Crystal	Space group	System	Theory	Remark	Formation enthalpy [eV]
BaSrZnAs2	Cmc2_1, orthorhombic	neutral missing As atom (6-fold site), 30-atom cell, from the pure elements	PET-OMat-S (machine-learned potential)	-	2.61
HfNiAl5	P4/mmm, tetragonal	neutral missing Ni atom, 28-atom cell, from the pure elements	PBEsol	-	2.16
Ca3IrSn3	P-1, triclinic	neutral missing Ca atom (8-fold site), 28-atom cell, from the pure elements	HSE06	doubtful: it includes the strain energy of another functional's geometry	2.89
Ac2MnO2Se2	P-1, triclinic	neutral Se self-interstitial, 28-atom cell, from the pure elements	HSE06	-	1.55